Calculated properties

- Li2TlAsSe2S2 [Fmm2]: DFT-LDA volume 21.6 Å³/atom
- AlIn₅As₂Sb₄ [Pm, no. 6]: HSE06 hybrid DFT calculated widest gap near the Fermi level 0.373 eV, calculated gap between filled and empty levels 0.373 eV
- TiV2Si6 [C222], (001) surface, 12.8 Å film: DFT (PBEsol) density of states within about 0.2 eV of the Fermi level 0.668 states/eV per atom
- Cd₄SiSe₆ [Cc, no. 9], In_Si, sublattice concentration 1/4: CAM-B3LYP calculated gap between filled and empty levels 0.000 eV